Simulation summary

zircon-type ZrSiO$_4$, under an applied pressure of 5 GPa | WC | calculated minimum direct band gap: 4.978 eV